DFT results

crystal; symmetry; functional; average volume per atom [Å^3/atom]
Ca2Zn3Al; Cm; r2SCAN; 21.1